Calculated properties

At the r2SCAN+rVV10 level, Li4AgBr5 (P3m1) shows an average atomic basin volume of lithium from Bader analysis of 3.8 Å³, an average atomic basin volume of silver from Bader analysis of 24.2 Å³ and an average atomic basin volume of bromine from Bader analysis of 42.8 Å³.
According to r2SCAN+rVV10, CdTl2RbCl5 (Immm) has a mean atomic volume of 30.9 A^3/atom.
According to r2SCAN+rVV10, Bi6IrRh (P-1) has a spectral extent of optical hyperbolicity of 0.00 eV and an absorptive part ε2 of the interband dielectric function averaged from 800 to 2500 nm of 45.
At the r2SCAN+U+rVV10 level, V2O5H2 (C2/m) shows a saturation magnetization of 0.27 T.